Within r2SCAN, from the Fermi surface, BiZn2Y5 (space group I4/mcm, #140) is found to have a mean plasma frequency of 1.75 eV. Nb2In2CS2 (space group R-3m) was studied in r2SCAN, from the Fermi surface, where its mean plasma frequency equals 5.24 eV. Within r2SCAN+rVV10, from the Fermi surface, AlGe3O8 (space group Cmmm, #65) is found to have a mean plasma frequency of 1.81 eV. Mo8O15N (space group P1, #1) was studied in r2SCAN, from the Fermi surface, where its mean plasma frequency equals 2.42 eV. CuZn2Ga (space group Pmm2) was studied in r2SCAN+rVV10, from the Fermi surface, where its mean plasma frequency equals 7.94 eV. BeIr (space group Pm-3m, #221) was studied in r2SCAN, from the Fermi surface, where its mean plasma frequency equals 10.07 eV. Within r2SCAN, from the Fermi surface, CdBiSr2O6 (space group P2_1/c, #14) is found to have a mean plasma frequency of 1.30 eV. GaCuYSi (space group Cmcm, #63) was studied in r2SCAN, from the Fermi surface, where its mean plasma frequency equals 4.40 eV. Within r2SCAN, from the Fermi surface, Ir2B3 (space group P6_3/mmc, #194) is found to have a mean plasma frequency of 4.70 eV. Y2Te3S2 (space group Cmcm) was studied in r2SCAN, from the Fermi surface, where its mean plasma frequency equals 6.20 eV. Within r2SCAN, from the Fermi surface, AlFe5S8 (space group P3m1, #156) is found to have a mean plasma frequency of 1.18 eV. V5Ge3N (space group P63/mcm) was studied in r2SCAN, from the Fermi surface, where its mean plasma frequency equals 1.92 eV. Within r2SCAN, from the Fermi surface, Ni3U (space group P6_3/mmc, #194) is found to have a mean plasma frequency of 2.33 eV. Within r2SCAN, from the Fermi surface, Cu3SiAsSe3 (space group Pmn21) is found to have a mean plasma frequency of 2.68 eV. Within r2SCAN, from the Fermi surface, ThOs2 (space group P63/mmc) is found to have a mean plasma frequency of 3.53 eV. Pt2NiV (space group Pmmn, #59) was studied in r2SCAN, from the Fermi surface, where its mean plasma frequency equals 3.57 eV. La5Rh3 (space group P4/ncc) was studied in r2SCAN, from the Fermi surface, where its mean plasma frequency equals 1.73 eV. B2 ScIr (space group Pm-3m) was studied in PBEsol, from the Fermi surface, where its mean plasma frequency equals 3.76 eV. MoKO2F (space group P3_121, #152) was studied in r2SCAN+rVV10, from the Fermi surface, where its mean plasma frequency equals 1.33 eV. AuCu3H (space group Pm-3m, #221) was studied in r2SCAN, from the Fermi surface, where its mean plasma frequency equals 6.83 eV. PdZr2Hf (space group Cmcm, #63) was studied in PBEsol, from the Fermi surface, where its mean plasma frequency equals 2.53 eV. Sb3Se4 (space group C2/m) was studied in r2SCAN+rVV10, from the Fermi surface, where its mean plasma frequency equals 2.24 eV. Within r2SCAN, from the Fermi surface, 1T-niobium disulfide is found to have a mean plasma frequency of 4.50 eV. Within r2SCAN, from the Fermi surface, BiNi2Y5 (space group I4/mcm, #140) is found to have a mean plasma frequency of 1.83 eV.